Simulation summary

GGA-PBEsol predicts that the band of the symmetric N-H stretch of weakly hydrogen-bonded NH2 bonded to Si (3 modes per cell) at the reacting site before the step N-H* + Mo(NtBu)2(NMe2)2 → N-Mo(NtBu)2(NMe2)* + HNMe2 on β-Si3N4(0001) with 6.0 NH2 and 6.0 NH per nm² (1.5 nm² cell) (remark: not checked against measurements) has an infrared intensity (per cell, field normal to the surface) of 5.7 km/mol.
r²SCAN + T-matrix and Boltzmann transport gives interstitial Al in zinc-blende GaSb (space group F-43m) (charge +1, no free-carrier scattering, 1e20 defects/cm³) (remark: this method missed its lab check on dopants that give free carriers; the defect's scattering is probably a little low) a reduction of the lattice thermal conductivity at 300 K of 43 % and an added thermal resistivity at 300 K of 21 m K/kW.
optB88-vdW//rev-vdW-DF2 predicts that the reaction SiH2I2* → SiH2I* + I* on Si-terminated PtSi(011) (axes b < a < c) precovered with 5.1 F per nm² (1.58 nm² cell) (remark: the same calculation in rev-vdW-DF2 missed its lab check on clean surfaces' barriers; it may split as it lands; the barrier may be too high, as the path starts above the reactants' lowest state; the surface itself rearranges; the layer rearranges into a higher form than its reference, and a lower one may exist) has an activation barrier from the adsorbed reactant of 1.02 eV.
rev-vdW-DF2 predicts that an ordered monolayer of the carboxylic acid C3H6O2 (R-COOH → RCOO* + H*, R = ethyl, H* on a surface anion) on pristine (10-10) face of GaN (coverage 4.06 molecules nm⁻², 2 per surface cell) (remark: not checked against measurements) has a reaction energy per molecule (from the uncoated surface and the gas, negative if favourable) of -3.22 eV and a reaction energy per area (from the uncoated surface and the gas, negative if favourable) of -13.1 eV/nm².
rev-vdW-DF2 gives diffusion of the interstitial H along the coincidence interface of Al3Sc(111) with two sheets of graphene (matched at 3:16 surface cells, rotated by 30°, graphene strained by 1.8% and 1.8%) (remark: the same calculation in r2SCAN missed its lab check; an idealized interface) a segregation energy from the same defect in bulk Al3Sc (negative if bound) of -1.10 eV.
HSE gives Sn at the S position (SnS) in cubic ZnS (remark: a further charge may be stable) a highest stable charge of 4 e and a lowest stable charge of -2 e.
RPBE on rescaled r²SCAN geometries predicts that the V_Mo–N complex in Mo3Si (space group Pm-3n, no. 223) (N with 1 Si and 3 Mo neighbors) (remark: not checked against measurements) has a binding energy of interstitial N to the vacancy (positive if they attract, without zero-point energy) of 1.64 eV and a binding energy of interstitial N to the vacancy (positive if they attract, with zero-point energy from r2SCAN) of 1.67 eV.
HSE06 on r²SCAN+rVV10 geometries gives Al- and Ta-codoped o-Hf0.5Zr0.5O2 (Pca2₁), Al at 6.25% and Ta at 6.25% of the cation sublattice (biaxially strained (0%) (001) film, single Hf14Zr14Al2Ta2O64 SQS, coherent polarization reversal, O-crossing path through Pbcm (cation planes traversed)) a calculated band gap (at the transition state) of 5.2 eV.
r²SCAN predicts that an O atom (bonded to 3 Ga; 3.79 Å from the defect) at an O vacancy holding two H (charge 0; as two H on metals; the missing O was bonded to 2 Ga and 1 Zn; nearest metals Ga at 1.8 Å, Ga at 2.4 Å, Zn at 2.6 Å, Ga at 3.0 Å and Ga at 3.6 Å) in amorphous 1:4:1 indium-gallium-zinc oxide (remark: not checked against measurements; a learned potential made the glass; includes a lasting rearrangement of the glass; with the core hole its sign may differ) has an initial-state O 1s binding-energy shift (relative to its element's mean in the defect-free film) of 0.40 eV and an initial-state O 1s binding-energy shift (relative to the same atom without the defect) of -0.37 eV.
PBE0-D3(BJ)/SMD//B3LYP-D4 predicts that F⁻-induced Ti–O bond scission in the TiO2 model cluster Ti(OH)3-OTi(OH)3 in water (6 additional explicit H₂O, etchant at 1 mol L⁻¹, path starting with binding of the new group at the metal center) (remark: this method missed its lab check; includes the metal's uptake of water; the metal may hold too few waters; forms with a further bridge, which can be much lower, were left out) has a Gibbs energy of the reactant complex relative to the separated reactants (25 °C) of 10.4 kJ/mol, a Gibbs energy of the first transition state relative to the separated reactants (Ti-F forms, 25 °C) of 11.2 kJ/mol, a Gibbs energy of the intermediate relative to the separated reactants (with the bond whole and a new group other than water on the metal, 25 °C) of -28.5 kJ/mol, a Gibbs energy of the second transition state relative to the separated reactants (Ti-O breaks, 25 °C) of 23.2 kJ/mol and a Gibbs energy of the product complex relative to the separated reactants (25 °C) of 12.9 kJ/mol.
RPBE//rev-vdW-DF2 gives the reaction Sc(acac)3* → Sc(acac)2* + acac* on Al/Sc-terminated Al3Sc(111) precovered with 6.9 H per nm² (2.03 nm² cell, acac: acetylacetonate) (remark: the search may have missed a lower arrangement of the layer; DFT didn't follow the whole path) an energy of the transition state relative to the gas-phase reactant of 2.22 eV and an energy of the transition state less that on the clean surface, both relative to the gas of 1.27 eV.
PBE0-D3(BJ) on r²SCAN+rVV10 geometries gives one N2 molecule in Al3O3N (amorphous) (at one cell's bottleneck, in a ring of 6 Al, 1 N and 5 O atoms, centred 0.91 Å from the nearest atom of the undisturbed glass, closest contact N to Al 2.17 Å) (remark: not checked against measurements; a learned potential made the glass; bonds of the glass change; for the intact gas, which may also react with the glass) a barrier to permeation (highest point of the easiest path through the glass, relative to the free gas) of 4.81 eV and a barrier to diffusion (highest point of the easiest path through the glass, relative to the lowest site) of 3.01 eV.
HSE predicts that a Si dangling bond (backed by three Si, a centre of the Pb family) near the interface of Si(001)/SiO2 interface, model 4 (1.3 Å into the Si from interface 1, total charge 0, reaction: Si• + H2 → Si-H + H) (remark: one path at one site in one model; this method missed its lab check) has a reaction energy from separated reactants to separated products of 1.10 eV.
r²SCAN gives a Ga atom (bonded to 5 O; 2.55 Å from the defect) at an O vacancy holding one H (charge +1; as H on metal; the missing O was bonded to 1 In, 1 Ga and 2 Zn; nearest metals In at 2.0 Å, Zn at 2.1 Å, Zn at 2.3 Å, Ga at 2.5 Å and In at 3.6 Å) in amorphous 3:2:1 indium-gallium-zinc oxide (remark: not checked against measurements; a learned potential made the glass; includes a lasting rearrangement of the glass; without the cell's charged background, about 0.2 eV higher per unit of positive charge; with the core hole its sign may differ) an initial-state Ga 1s binding-energy shift (relative to its element's mean in the defect-free film) of 0.62 eV and an initial-state Ga 1s binding-energy shift (relative to the same atom without the defect) of 0.15 eV.
harmonic transition-state theory on rev-vdW-DF2 gives O2_ad → 2 O_ad on Rh(211) with a preadsorbed Cl layer of 5.6 atoms nm⁻² (1.07 nm² of surface per periodic cell) (remark: this method missed its lab check on clean surfaces' barriers; the saddle is mainly another motion than the bond's breaking) a log10 of the backward rate constant in s⁻¹ (300 °C, per site at unit coverages) of -4.0.
r²SCAN on HSE06 geometries gives the B–B complex (BSi–BC) in zinc blende SiC (3C polytype, charge -1, spin 1/2, about C3v symmetry, nucleus: Si with 3 C at 1.89 to 1.92 Å and 1 B at 1.93 Å, 1.93 Å from the atom with the most spin, mean of 3 alike) a net spin on the atom (in its Voronoi cell) of 0.011 electrons.
r²SCAN gives Al3Zr (space group I4/mmm, no. 139) (D0₂₃, shear on the (010) plane in the [100] direction, remaining stress components relaxed to zero) a distance between the Zr-Al neighbours that the load stretches most (at 0% shear strain) of 2.830 Å, a distance between the Zr-Al neighbours that the load stretches most (at 1.4% shear strain) of 2.851 Å, a distance between the Zr-Al neighbours that the load stretches most (at 3.5% shear strain) of 2.883 Å, a distance between the Zr-Al neighbours that the load stretches most (at 7% shear strain) of 2.941 Å, a distance between the Zr-Al neighbours that the load stretches most (at 10.5% shear strain) of 3.004 Å and a distance between the Zr-Al neighbours that the load stretches most (at 14% shear strain) of 3.073 Å.
r²SCAN gives RuSi (space group Pm-3m) (in compression along [100], other stresses relaxed) a transverse strain (along [010], at 0.8% compressive strain) of 0.2 %, a transverse strain (along [010], at 2% compressive strain) of 0.4 %, a transverse strain (along [010], at 4% compressive strain) of 0.9 %, a transverse strain (along [010], at 6% compressive strain) of 1.4 %, a transverse strain (along [010], at 8% compressive strain) of 1.9 % and a transverse strain (along [010], at 10% compressive strain) of 2.5 %.
r²SCAN predicts that the Zr–Y complex (ZrAl–YAl) in α-Al2O3 (space group R-3c, no. 167) (lowest formation energy configuration for each q) (remark: its two charges lie on unlike sites or axes; not checked against measurements) has a transition level above valence band (0/-1) of 6.11 eV, a pressure coefficient of the transition level's height above the valence band (0/-1) of 21 meV/GPa and a pressure coefficient of the transition level's depth below the conduction band (0/-1) of 29 meV/GPa.
r²SCAN+rVV10 gives the ligand transfer F* + GaCl3 → Cl* + GaFCl2, which hands Cl to a top Zr atom (originally bonded to 6 F) on β-ZrF4(-111) (1.80 nm² cell) (remark: this method missed its lab check on barriers; a higher saddle may lie on the way; a lower path may exist; the barrier may be largely the molecule's release from another site) an activation barrier (from the adsorbed state) of 0.62 eV, a transition-state energy (relative to the separated reactants) of -0.56 eV, a reverse barrier (from the adsorbed products) of 0.10 eV and an overall barrier (largest rise from any state to a later one, desorption included) of 1.80 eV.
r²SCAN+rVV10 on rescaled r²SCAN geometries gives S interstitial migration in Al3Ti (space group I4/mmm, no. 139) (remark: not checked against measurements) a migration barrier for diffusion in three dimensions (without zero-point energy) of 1.05 eV and a migration barrier for diffusion in three dimensions (with zero-point energy from r2SCAN) of 1.02 eV.
r²SCAN+rVV10 predicts that the etch step (*Ge)2GeF2 + HCl(g) → (*Ge)GeClF2 + *GeH (HCl breaking the Ge-Ge back bond; once the site has reacted with 1 F2) on Ge(111) with every top Ge atom bearing a single F (simulation cell with a 1.25 nm² cross-section parallel to the surface) (remark: an adsorbed atom starts beneath the surface; other bonds change too) has a length of the new Ge-Cl bond in the product of 2.13 Å and a length of the new Ge-H bond in the product of 1.50 Å.
rev-vdW-DF2 predicts that an ordered monolayer of the phosphonic acid C2H7O3P (R-PO(OH)2 → RPO3H* + ½ H2, R = ethyl) on Au(111) (clean surface) (coverage 3.43 molecules nm⁻², 1 per surface cell) (remark: this kind of calculation missed its lab check; such changes were mostly too negative; without the herringbone reconstruction) has a change in work function on coating of -0.85 eV.
G0W0@ωB97X-D3(BJ)//ωB97X-D3(BJ) gives gaseous NiCl2(SMe2) (name: dichloro(dimethyl sulfide)nickel) (remark: not checked against measurements) a binding energy of occupied level 13 (counted from the highest, with levels of like energy grouped) of 11.9 eV, a binding energy of occupied level 14 (counted from the highest, with levels of like energy grouped) of 12.8 eV, a binding energy of occupied level 15 (counted from the highest, with levels of like energy grouped) of 12.9 eV, a binding energy of occupied level 16 (counted from the highest, with levels of like energy grouped) of 13.2 eV, a binding energy of occupied level 17 (counted from the highest, with levels of like energy grouped) of 13.5 eV and a binding energy of occupied level 18 (counted from the highest, with levels of like energy grouped) of 13.9 eV.